First-principles data

CuInGeSe4(100) surface (No. 82), top layer a half layer of Se, then a half layer of Se and CuInGe, from the bulk band edges / r²SCAN+rVV10 / electron affinity 4.85 eV
ZnBe2Se3(33-1) surface (No. 9), top layer Se, then ZnBe2Se2, from the bulk band edges / HSE06 / electron affinity 2.87 eV
Ba2Ge(100) surface (No. 62), top layer Ba, then Ba, from the bulk band edges / HSE06 / electron affinity 1.57 eV
K6Na3AlSb4(10-10) surface (No. 194), top layer 2 Sb, then 2 K, from the bulk band edges / HSE06 / electron affinity 2.54 eV
RbV3O8(010) surface (No. 11), top layer VO, then O, from the bulk band edges / HSE06 / electron affinity 5.20 eV
melilite-type Ca2ZnGe2O7(110) surface, top layer GeO, then 2 O, from the bulk band edges / HSE06 / electron affinity 2.39 eV
α-PbAlO(BO3), (100) slab, top layer O (out of 3 O), then B, 2 O (out of 3 O) and O, from the bulk band edges / HSE06 / electron affinity 3.58 eV
C14H14CoN2O8(001) surface (No. 2), top layer a half layer of O, then H and Co, from the bulk band edges / r²SCAN+rVV10 / electron affinity 3.63 eV